1. Ge1 O4 Sn1 (space group I-4): HSE06 highest vibration at Γ, without the longitudinal shift, in HSE06 918 cm⁻¹, strength of the strongest infrared line in HSE06 1594 km/mol per formula unit, strength per volume of all the infrared lines in HSE06 30.27 km/mol per Å³, share of the strongest infrared line in the strength of all, in HSE06 45 %, frequency of the strongest infrared line in HSE06 837 cm⁻¹